Within r2SCAN fit to orders, Monte Carlo, lanthanum chromite in No. 62 (transition: Néel) is found to have a Néel temperature from energy mapping of 207 K. Measurements on LaCrO3 (Pnma) find a Néel temperature of 282 K (Cr sublattice ordering).